monoclinic InBi3SSeTe4 [Cm, #8] | r2SCAN+D3(BJ) | energy of mixing from In4SSeTe4 and Bi4SSeTe4 in the Cm structure: 14.28 meV/atom